First-principles data

| crystal | space group | system | functional | remark | result |
|---|---|---|---|---|---|
| Cr$_{4}$Cu$_{2}$CN | No. 25 | +1.5% uniaxial strain along [001], other dimensions held | GGA-PBEsol | doubtful | net magnetic moment μ 0.02 μB/atom |
| Ta$_{7}$VC$_{4}$ | No. 6 | - | GGA-PBEsol | - | atomic volume 13.3 Å3/atom |
| LiCuPb$_{2}$Cl$_{6}$ | No. 146 | - | HSE | - | calculated minimum direct band gap 3.921 eV; median optical transition energy 8.063 eV |
| Mn$_{2}$AgSnSe$_{4}$ | No. 121 | - | r²SCAN | - | maximum site-projected spin moment 4.291 μ_B |
| SiCl$_{3}$At | No. 31 | - | HSE06+D3 | - | calculated minimum direct band gap 4.843 eV; hole effective mass (harmonic mean over directions) 4.649 m₀ |
| Zn2Pb2SnSe5 | I4/mmm | at 4 GPa | r²SCAN | - | DOS near E$_{F}$ (about ±0.2 eV) 0.092 states/eV per atom |
| VZrCN | R3m | -1% uniaxial strain along [0001] | r²SCAN | - | average lateral strain 0.253 % |
| TiCo4Al3 | I4/mmm | at 6 GPa | GGA-PBEsol | - | DOS near E$_{F}$ (about ±0.2 eV) 0.679 states/eV per atom; spin polarization P close to the Fermi level 31.62 %; maximum site-projected spin moment 0.200 μ_B |
| Y2Ni3TlGe4 | P-4m2 | - | MACE-MPA-0 (machine-learned potential) | - | ΔE$_{f}$ -0.48 eV atom⁻¹ |
| Mo$_{2}$CrNiN | No. 123 | on the lattice of Mo2CrPtN | MN15-L | doubtful | DOS near E$_{F}$ (about ±0.2 eV) 0.896 states/eV per atom; spin polarization P close to the Fermi level 24.40 %; maximum site-projected spin moment 3.006 μ_B |
| Al$_{5}$As$_{2}$Sb$_{3}$ | No. 166 | +2% uniaxial strain along [0001] | HSE | - | calculated E$_{gap}$ 0.00 eV |
| CaMnO$_{2}$ | No. 123 | spins parallel | HSE | - | net magnetic moment μ 0.87 μB/atom |